DFT results

GGA-PBEsol run on TiW2(001) surface (space group Fmmm), slab thickness = 6.7 Å finished: specific surface energy = 3.32 J m-2
LDA+U run on chalcostibite copper antimony disulphide(100) surface (space group Pnma), slab thickness = 9.0 Å (remark: doubtful: it includes the strain energy of another functional's geometry) finished: specific surface energy = 0.56 J m-2
LDA run on Ni3Ga2Sn2(001) surface (space group C2/m), slab thickness = 9.8 Å (remark: doubtful: it includes the strain energy of another functional's geometry) finished: specific surface energy = 1.03 J m-2
GGA-PBE run on gallium monoselenide(10-10) surface (space group P6_3/mmc), slab thickness = 9.8 Å finished: specific surface energy = 0.28 J m-2
GGA-PBE run on CaNiZnP2(100) surface (space group I-4m2), slab thickness = 7.7 Å (remark: doubtful: it includes the strain energy of another functional's geometry) finished: specific surface energy = 0.75 J m-2
BLYP run on KNi2Se2(100) surface (space group I4/mmm), slab thickness = 5.8 Å finished: specific surface energy = 0.36 J m-2
PET-OMat-S+D3(BJ) (machine-learned potential) run on TaNbSb2(010) surface (space group Imm2), slab thickness = 5.6 Å finished: specific surface energy = 2.04 J m-2
GGA-PBEsol run on TaWMo (space group I4mm), (100) surface, 4.8 Å film finished: specific surface energy = 3.86 J m-2
GGA-PBEsol run on TiCrN2(110) surface (space group P4/mmm), slab thickness = 6.2 Å finished: specific surface energy = 1.39 J m-2
SevenNet-l3i5 (machine-learned potential) run on aluminium antimonide(100) surface (space group I-4m2), slab thickness = 13.7 Å finished: specific surface energy = 0.43 J m-2
LDA run on wurtzite indium monoarsenide(10-10) surface (space group P6_3mc), slab thickness = 14.9 Å (remark: doubtful: it includes the strain energy of another functional's geometry) finished: specific surface energy = 0.56 J m-2; vs observed: InAs (F-43m): surface energy = 0.43 J/m² (single crystal, (110) face, indentation)
PW91 run on WNi(110) surface (space group P4/mmm), slab thickness = 11.3 Å finished: specific surface energy = 2.91 J m-2
GGA-PBE run on RbKGeF6(11-20) surface (space group P3m1), slab thickness = 11.7 Å finished: specific surface energy = 0.28 J m-2
MEAM (force field) run on Co3Pd(100) surface (space group Imm2), slab thickness = 7.7 Å finished: specific surface energy = 2.17 J m-2
LDA run on FeRu3 (space group P63/mmc), (0001) surface, 4.2 Å film (remark: doubtful: it includes the strain energy of another functional's geometry) finished: specific surface energy = 3.08 J m-2
GGA-PBEsol run on tripotassium antimonide(0001) surface (space group P6_3/mmc), slab thickness = 10.7 Å finished: specific surface energy = 0.20 J m-2
MACE-MPA-0 (machine-learned potential) run on ScGaO3(001) surface (space group Pnma), slab thickness = 7.5 Å finished: specific surface energy = 1.39 J m-2
SevenNet-l3i5+D3(BJ) (machine-learned potential) run on GaAlP2(11-20) surface (space group R3m), slab thickness = 5.8 Å finished: specific surface energy = 1.14 J m-2
optB88-vdW run on barium diazenide(010) surface (space group C2/c), slab thickness = 4.4 Å finished: specific surface energy = 0.92 J m-2
GGA-PBE run on WMoSi4 (space group C2/m), (100) surface, 11.7 Å film (remark: doubtful: it includes the strain energy of another functional's geometry) finished: specific surface energy = 2.55 J m-2
LDA run on PdSe2 (space group Pa-3), (010) surface, 12.5 Å film (remark: doubtful: it includes the strain energy of another functional's geometry) finished: specific surface energy = 0.62 J m-2
GGA-PBEsol run on rutile-type calcium dibromide(001) surface (space group P4_2/mnm), slab thickness = 11.0 Å finished: specific surface energy = 0.42 J m-2
PW91 run on α-cristobalite silicon(IV) oxide(001) surface (space group P4_12_12), slab thickness = 12.4 Å (remark: doubtful: it includes the strain energy of another functional's geometry) finished: specific surface energy = 1.89 J m-2; vs observed: SiO2 (phase not stated): mean surface energy = 0.287 J/m²
MACE-MPA-0 (machine-learned potential) run on InBAs2(11-20) surface (space group P3m1), slab thickness = 5.6 Å finished: specific surface energy = 0.00 J m-2
SevenNet-0 (machine-learned potential) run on indium gallium zinc oxide(11-20) surface (space group R3m), slab thickness = 4.9 Å finished: specific surface energy = 1.03 J m-2
GGA-PBEsol run on TiSnS4(110) surface (space group Imma), slab thickness = 12.5 Å finished: specific surface energy = 0.33 J m-2
PBE+D3 run on MgCdZn3Se5 (space group R3m), (11-20) surface, 4.1 Å film finished: specific surface energy = 0.50 J m-2
GGA-PBEsol run on ScVNO(11-20) surface (space group R3m), slab thickness = 9.0 Å (remark: doubtful) finished: specific surface energy = 2.14 J m-2
SCAN run on GaAl4P5 (space group R3m), (11-20) surface, 5.8 Å film (remark: doubtful: it includes the strain energy of another functional's geometry) finished: specific surface energy = 1.10 J m-2
MACE-MPA-0 (machine-learned potential) run on WGeSi(100) surface (space group Cmmm), slab thickness = 9.2 Å finished: specific surface energy = 1.47 J m-2
PBE+D3 run on wurtzite gallium(III) antimonide(11-20) surface, slab thickness = 6.4 Å (remark: doubtful: it includes the strain energy of another functional's geometry) finished: specific surface energy = 0.56 J m-2
PET-OMat-S (machine-learned potential) run on Ag3In(100) surface (space group C2/m), slab thickness = 15.1 Å finished: specific surface energy = 0.56 J m-2